First-principles data

Q: What does DFT-r2SCAN give for Mn3Fe3PtCo in P4mm (-0.75% (001) biaxial strain)?
A: The magnetic moment is 2.42 μ_B/atom.